With PBEsol, we obtain for a thin (110)-oriented layer of Ta2NbRu2Cu (~8 Å thick) a WF of 4.5 eV.
Calculations on the Heusler ThAu2In(110) surface (10.0 Å thin film) with PBEsol yield a WF of 4.0 eV.
With LDA, we obtain for the half-Heusler MgPdSb(110) surface (15.5 Å thin film) a WF of 4.7 eV.
Calculations on the V3W3N4(110) surface (P4mm, no. 99) (8.2 Å thin film) with PBEsol yield a WF of 3.7 eV.
Calculations on a thin (010)-oriented layer of Ta5Sn (film thickness ~14 Å, {110}-oriented with respect to the parent cubic axes, W in place of the outermost Ta) with optB88-vdW yield a WF of 4.8 eV.
With PBEsol, we obtain for the TaAsTe(001) surface (Immm, no. 71) (12.9 Å thin film) a WF of 4.7 eV.
Calculations on the AuCu2Zn(100) surface (I-4m2, no. 119) (3.8 Å thin film) with HSE06 (remark: doubtful) yield a WF of 4.5 eV.
Calculations on the Ag2In3Sn2(100) surface (C2/m, no. 12) (8.3 Å thin film) with PBEsol yield a WF of 4.1 eV.
Calculations on the MgLaSn(100) surface (P4/nmm, no. 129) (9.2 Å thin film) with r²SCAN+SOC yield a WF of 3.4 eV.
Calculations on the SrIr4Ga2Ge4(001) surface (I-42m, no. 121) (13.4 Å thin film) with r2SCAN yield a WF of 4.7 eV.
Calculations on the FePt4(110) surface (I4/m, no. 87) (13.0 Å thin film) with TASK yield a WF of 4.8 eV.
With LDA, we obtain for the Ru3Ir(0001) surface (P6_3/mmc, no. 194) (8.6 Å thin film) a WF of 5.6 eV.